According to r2SCAN, the (110) surface of WSc [P4/nmm] (9.1 Å film) has a work function of 3.9 eV. At the r2SCAN level, the (101) surface of Ga$_4$V$_2$Sc [I4/mmm] (16.0 Å film) shows a work function of 4.7 eV. At the LDA level, a (101)-oriented film of CoNb$_2$ (about 10 Å thick) shows a work function of 4.4 eV. At the HSE06 level, the (100) surface of Al$_3$Sc$_2$Ge$_2$ [C2/m] (14.4 Å film) shows a work function of 4.0 eV. At the PBEsol level, the (100) surface of CuZrLa [Cmcm] (10.1 Å film) shows a work function of 3.4 eV. At the PBEsol level, a (010) film of Pd6AuZn2 (about 11 Å thick ({001} on the underlying tetragonal axes)) shows a work function of 5.1 eV. At the r2SCAN level, a (10$\bar{1}$0)-oriented film of Al$_5$CuY$_3$ (about 12 Å thick (on the ordered crystal's own axes), with La for the outermost Y) shows a work function of 2.8 eV. At the PBEsol level, the (110) surface of Rh5Cu [C2/m] (13.6 Å film) shows a work function of 4.8 eV. According to r2SCAN+D3(BJ), the (001) surface of WUC$_2$ [Pnma] (16.5 Å film) has a work function of 4.9 eV. At the r2SCAN level, the (001) surface of PdBaGe [P2$_1$3] (13.5 Å film) shows a work function of 3.0 eV. At the N12 level, Cd$_{\mathrm{Sb}}$ in a sheet of Cu$_2$Sb$_2$S$_5$ (1 in 8) (remark: doubtful) shows a work function of 5.8 eV. At the PBEsol level, the (110) surface of Au$_2$InSb [P4/mmm] (8.4 Å film) (remark: doubtful) shows a work function of 4.3 eV. According to HSE12s, the (10-10) surface of NbPdSi [P-62m] (3.7 Å film) has a work function of 4.6 eV. At the LDA level, the (0001) surface of Zn$_6$Ti [R$\bar{3}$m] (6.9 Å film) shows a work function of 3.1 eV. According to r2SCAN, the (311) surface of fluorite PaO$_2$ (8.1 Å film) has a work function of 2.9 eV. According to HSE06, the (100) surface of ZrCo$_2$Ge$_2$ [I4/mmm] (3.8 Å film) has a work function of 4.2 eV. According to optB88-vdW, the (100) surface of InRh$_2$Zr$_2$ [P4/mbm] (7.5 Å film) has a work function of 3.3 eV. At the PBEsol level, a (001) film of Au2Ga5 (about 10 Å thick (on the ordered crystal's own axes), with Ag for the outermost Au) shows a work function of 4.3 eV. According to LDA, the (100) surface of CoSi [P2$_1$/c] (7.6 Å film) has a work function of 5.0 eV. As measured, CoSi (P213) has a work function of 4.87 eV (polycrystal). At the HSE06 level, the (11$\bar{2}$0) surface of Ti$_2$TaSiC$_4$ [P3m1] (4.9 Å film) shows a work function of 3.9 eV. At the LDA level, a (10-10) film of BaRh2In (about 12 Å thick (on the ordered crystal's own axes), with Cu for the outermost Rh) shows a work function of 3.0 eV. At the r2SCAN level, the (11-20) surface of Ir3Co4 [R3m] (3.9 Å film) shows a work function of 4.6 eV. At the PBEsol level, the (100) surface of VTiGe [P4/nmm] (10.6 Å film) shows a work function of 4.2 eV. At the vdW-DF2 level, a (001)-oriented film of ZnZr$_2$Mg$_2$ (about 10 Å thick (on the ordered crystal's own axes), with In for the outermost Mg) shows a work function of 4.8 eV. At the PBEsol level, the (001) surface of RhIr$_2$ [I4$_1$/amd] (5.7 Å film) shows a work function of 5.3 eV. At the mBEEF level, the (100) surface of PtIrLaSi$_2$ [P4/nmm] (8.4 Å film) shows a work function of 4.3 eV. At the HSE03 level, the (101) surface of CaCu4Zn4 [I4/m] (7.6 Å film) shows a work function of 3.9 eV. At the HSE06 level, the (010) surface of Al$_2$ZnBa$_2$ [Immm] (6.8 Å film) shows a work function of 2.6 eV. At the TASK level, the (100) surface of La5Se4S [I4/mmm] (6.3 Å film) shows a work function of 1.3 eV. According to r2SCAN, the (110) surface of Sn$_6$GaBa$_2$ [Fm$\bar{3}$m] (10.8 Å film) (remark: doubtful: the cell's symmetry or starting geometry may have kept it from a lower structure) has a work function of 3.6 eV. According to rev-vdW-DF2, the (101) surface of Sc$_2$Ge [P4/nmm] (10.6 Å film) has a work function of 2.9 eV. At the PBEsol level, a (0001) film of Mn2Ga2Si (about 10 Å thick (on the ordered crystal's own axes), with Pb for the outermost Ga) shows a work function of 4.0 eV.